(101) surface of α-cristobalite SiO₂ with 4.9 Q³ silanols/nm², band of the Mo-O stretch of O bonded to Mo and Si (mixed with the Si-O stretch of O bonded to Mo and Si; one mode per cell) at the reacting site after the step O-MoCl4* + H2O + H2O → O-MoCl3(OH)* + HCl + H2O (earlier: MoCl5 binds at O-H and loses Cl as HCl), simulation cell of 1.6 nm² by GGA-PBEsol (remark: not checked against measurements; the product may have lower forms) -> per-cell infrared absorption intensity for light polarized normal to the surface 390 km/mol
Si(001)-(2×1) surface terminated with hydrogen except at the reaction site, band of the bend of CH bonded to C and Si (the highest in wavenumber of 3 such; one mode per cell) at the reacting site after the step C2H2(g) → C2H2* (at the two atoms of one dimer (bare Si and bare Si)), simulation cell of 2.4 nm² by GGA-PBEsol (remark: not checked against measurements; the product may have lower forms; rough, from few k-points) -> sum of the two in-plane components of the infrared intensity per cell 11 km/mol